* Cu2GaAlO4 (P-3m1), neutral Ga vacancy, 32-atom cell, from the pure elements: PBE defect formation energy 6.3 eV
* orthorhombic FeNiB(110) surface (Fmmm), 5.3 Å film: PBEsol work function 4.6 eV
* monoclinic HfSnS$_2$Se$_2$ (Pm), lanthanum at the hafnium position ($\mathrm{La_{Hf}}$), 1 in 4: PBE+D3(BJ) lattice constant a 5.619 Å, lattice constant b 3.792 Å, lattice constant c 6.677 Å, mean distance from the doped site to its 6 nearest neighbours 3.004 Å, change in volume per atom -0.851 %
* Co (Fm-3m): PBEsol net moment 1.6 μB per atom [experiment: saturation moment per atom 1.7 μB (fcc, approximate value)]